With DFT-HSE06, we obtain for the (010) surface of CsMn2V2O7Cl in Pma2 (ending in half a plane of Mn2Cl2 over Cs, from the bulk band edges) a CBM depth below vacuum of 3.24 eV.
Calculations on the La$_3$NbO$_7$ (110) surface in Cmcm, orthorhombic (outermost layer a half layer of O, subsurface 3 O, from the bulk band edges) with DFT-r2SCAN yield a CBM depth below vacuum of 2.94 eV.
With r2SCAN+rVV10, we obtain for BeTe in R-3m an atomic volume of 25.5 Å^3/atom.
With DFT-HSE06, we obtain for the CsUO$_2$(SeO$_3$)Cl (010) surface in P2$_1$/c, monoclinic (outermost layer Cl, subsurface O, O, USe, 2 O and O, from the bulk band edges) a CBM depth below vacuum of 5.50 eV.
With DFT-r2SCAN, we obtain for the BeSnAsP (20$\bar{1}$) surface in Cc, monoclinic (outermost layer P, subsurface Sn, from the bulk band edges) a CBM depth below vacuum of 4.31 eV.
Calculations on the rhombohedral CsGeBr$_3$ (11$\bar{2}$0) surface in R3m, rhombohedral (outermost layer Br, subsurface CsGeBr, from the bulk band edges) with DFT-HSE06 yield a valence band maximum below the vacuum level of 5.13 eV.
With r2SCAN+rVV10, we obtain for Sb$_2$AsS$_2$ in C2/m, monoclinic a computed monolayer bandgap E$_g$ of 1.16 eV, a computed lowest single-layer direct bandgap of 1.38 eV and a computed monolayer bandgap with SOC of 1.12 eV.
Calculations on the Ti$_2$CS MAX phase (0001) surface (outermost layer a half layer of S, subsurface Ti) with DFT-r2SCAN yield an electron work function of 5.20 eV.
Calculations on UH12C8O6 in P-1 with r2SCAN+rVV10 yield a monolayer thickness excluding van der Waals radii of 3.46 Å, a bulk layer spacing d of 4.01 Å and a minimum interlayer atom–atom distance of 2.29 Å.
Calculations on Li$_\text{Zn}$ in clinopyroxene CaZnGe$_2$O$_6$ in C2/c, monoclinic with r2SCAN with HSE06 band edges (remark: further charges may be stable) yield a 0–0 transition energy for electron capture starting from charge state 0 of 3.52 eV, a lattice relaxation energy for electron capture by the 0 charge state of 1.43 eV, a mean phonon energy of the q → q − 1 electron-capture transition with q = 0 of 55 meV, a lower-bound Huang-Rhys factor for capture of an electron by the defect with charge 0 of 25.8, a classical barrier height E$_b$ for radiationless electron capture at defect charge 0 of 0.77 eV and a free-to-bound emission peak (radiative electron capture, initial q = 0) of 2.09 eV.
Calculations on the (10-1) surface of Sb2AsSe2 in C2/m (ending in Sb over Se and As, from the bulk band edges) with r2SCAN+rVV10 yield a CBM depth below vacuum of 4.06 eV.
With r2SCAN with HSE06 band edges, we obtain for V$_\text{Sc}$ in wolframite-type ScTaO$_4$ in P2/c, monoclinic (remark: further charges may be stable) a charge-state transition level (2+/1+) referenced to the VBM of 1.39 eV, a charge-state transition level (2+/1+) under the CBM of 4.41 eV, a charge-state transition level (1+/3-) referenced to the VBM of 1.49 eV and a charge-state transition level (1+/3-) under the CBM of 4.31 eV.
With r2SCAN+rVV10, we obtain for the (100) surface of Ba3Zn2P4 in C2/m (ending in P over Zn) a surface energy σ of 0.96 J m⁻².
Calculations on Sr$_\text{Hf}$ in monoclinic HfO$_2$ in P2$_1$/c, monoclinic with DFT-HSE06 (remark: the host may rearrange around Sr_Hf(+2); shallow levels aren't counted) yield a highest stable charge state q$_{max}$ of 2 e.
With DFT-r2SCAN, we obtain for the Sc$_2$AsS (10$\bar{1}$4) surface in R$\bar{3}$m, rhombohedral (outermost layer Sc$_2$AsS, subsurface Sc$_2$AsS) an electron work function of 3.25 eV.
With DFT-HSE06, we obtain for the double perovskite NaLa$_2$OsO$_6$ (001) surface (outermost layer a half layer of La, subsurface O, from the bulk band edges) a valence band maximum below the vacuum level of 3.51 eV.
Calculations on Zr$_\text{Sc}$ in Sc$_4$C$_3$ in I$\bar{4}$3d, cubic (in the growth that favours it most) with r2SCAN with HSE06 band edges (remark: further charges may be stable) yield an E$_f$(q = +1, E$_F$ = E$_{VBM}$) of 0.38 eV and an E$_f$(q = 0, E$_F$ = E$_{VBM}$) of 1.39 eV.
Calculations on Cu on Ga's site next to Zn on Ga's site in zinc-blende GaAs in F-43m with DFT-r2SCAN yield an E$_b$ (positive means attraction) for Cu$_\text{Ga}^{0}$ + Zn$_\text{Ga}^{1-}$ -> (Cu$_\text{Ga}$-Zn$_\text{Ga}$)$^{1-}$ of -0.05 eV, an E$_b$ (positive means attraction) for Cu$_\text{Ga}^{1-}$ + Zn$_\text{Ga}^{1-}$ -> (Cu$_\text{Ga}$-Zn$_\text{Ga}$)$^{2-}$ of -0.23 eV and an E$_b$ (positive means attraction) for Cu$_\text{Ga}^{2-}$ + Zn$_\text{Ga}^{1-}$ -> (Cu$_\text{Ga}$-Zn$_\text{Ga}$)$^{3-}$ of -0.56 eV.
Calculations on V$_\text{Mg}$ in MgSn$_2$O$_5$ in Cmcm, orthorhombic (in the growth that favours it most) with r2SCAN with HSE06 band edges yield an E$_f$(q = +3, E$_F$ = E$_{VBM}$) of 2.21 eV, an E$_f$(q = +1, E$_F$ = E$_{VBM}$) of 2.53 eV, an E$_f$(q = 0, E$_F$ = E$_{VBM}$) of 4.10 eV, an E$_f$(q = -1, E$_F$ = E$_{VBM}$) of 5.68 eV and an E$_f$(q = -2, E$_F$ = E$_{VBM}$) of 8.32 eV.
Calculations on Ga$_\text{Ge}$ in GeO in Pca2$_1$, orthorhombic with r2SCAN+rVV10 with HSE06 band edges (remark: further charges may be stable) yield a charge-state transition level (0/1-) referenced to the VBM of 1.00 eV and a charge-state transition level (0/1-) under the CBM of 1.72 eV.
With DFT-r2SCAN, we obtain for a dilute solid solution of yttrium in L21 Co$_2$MnAl (remark: it replaces Mn; with a chemical potential of -0.3 eV for the replaced atom) a solution energy relative to the elemental solute of 1.73 eV.
Calculations on the C$_2$H$_5$CuINS (11$\bar{2}$0) surface in P31c, trigonal (outermost layer H, subsurface 2 H, from the bulk band edges) with r2SCAN+rVV10 yield a CBM depth below vacuum of 2.47 eV.
With r2SCAN+U, we obtain for the Bi$_2$MnCrO$_6$ (110) surface in P1, triclinic (outermost layer O, subsurface O, O and 2 Bi and, on the other side, outermost layer O, subsurface O and O) an averaged surface energy E$_{surf}$ of 0.90 J m⁻² and a tensile surface stress averaged over both faces and all in-plane directions of 0.6 N/m.
With DFT-r2SCAN, we obtain for the BaCF (20$\bar{1}$) surface in C2/m, monoclinic (outermost layer F, subsurface C, from the bulk band edges) a CBM depth below vacuum of 1.69 eV.
Calculations on the ZnSnSbAs (01$\bar{1}$2) surface in R3m, rhombohedral (outermost layer As, subsurface Sb and, on the other side, outermost layer Zn, subsurface Sn) with r2SCAN+rVV10 yield an averaged surface energy E$_{surf}$ of 0.75 J m⁻² and a tensile surface stress averaged over both faces and all in-plane directions of 0.6 N/m.
With DFT-r2SCAN, we obtain for the BaGe (010) surface in Cmcm, orthorhombic (outermost layer Ba, subsurface Ge) a surface energy σ of 0.29 J m⁻².
Calculations on V$_\text{O}$ in MgZn$_7$O$_8$ in Cm, monoclinic (site 2a at 0.28 0 0.67, in the growth that favours it most) with r2SCAN with HSE06 band edges (remark: further charges may be stable) yield a defect formation energy E^f for a mid-gap Fermi level of 0.33 eV.
Calculations on the Si$_\text{Zr}$–Ca$_\text{Zr}$ pair in monoclinic ZrO$_2$ in P2$_1$/c, monoclinic with DFT-r2SCAN (remark: some electrons of Ca_Zr–Si_Zr(-3) may be the host's own) yield an E$_b$ (positive means attraction) for Ca$_\text{Zr}^{2-}$ + Si$_\text{Zr}^{1-}$ -> (Ca$_\text{Zr}$-Si$_\text{Zr}$)$^{3-}$ of 0.19 eV.
With r2SCAN+rVV10 with HSE06 band edges, we obtain for V$_\text{In}$ in SrIn$_2$S$_4$ in Fddd, orthorhombic (site 32h at 0.09 0 0.95) (remark: further charges may be stable) a 0–0 transition energy for electron capture starting from charge state -2 of 1.10 eV, a lattice relaxation energy for electron capture by the -2 charge state of 0.51 eV, a mean phonon energy of the q → q − 1 electron-capture transition with q = -2 of 22 meV, a lower-bound Huang-Rhys factor for capture of an electron by the defect with charge -2 of 23.4, a classical barrier height E$_b$ for radiationless electron capture at defect charge -2 of 0.17 eV and a free-to-bound emission peak (radiative electron capture, initial q = -2) of 0.59 eV.
With r2SCAN+rVV10, we obtain for V$_\text{Si}^{0}$ in Ag$_2$HgSiSe$_4$ in I$\bar{4}$2m, tetragonal (Si-rich) (remark: ends as another defect, in which one Se atom has moved into the empty site) a change in total magnetic moment of 0.0 μB.
Calculations on a disordered solid solution of Si$_{0.373}$Ge$_{0.627}$ in Fd$\bar{3}$m, cubic with DFT-r2SCAN yield an enthalpy of mixing of 9.2 meV/atom, an interaction parameter Ω of 0.039 eV per shared site, a ρ of 4.29 g/cm³ and a volume expansion relative to Vegard's rule of -0.4 %.
Calculations on V$_\text{Al}$ in Ga$_3$AlSb$_4$ in P$\bar{4}$3m, cubic (in the growth that favours it most) with r2SCAN+rVV10 with HSE06 band edges (remark: further charges may be stable) yield an E$_f$(q = +1, E$_F$ = E$_{VBM}$) of 2.72 eV, an E$_f$(q = -1, E$_F$ = E$_{VBM}$) of 2.62 eV, an E$_f$(q = -2, E$_F$ = E$_{VBM}$) of 2.92 eV and an E$_f$(q = -3, E$_F$ = E$_{VBM}$) of 3.41 eV.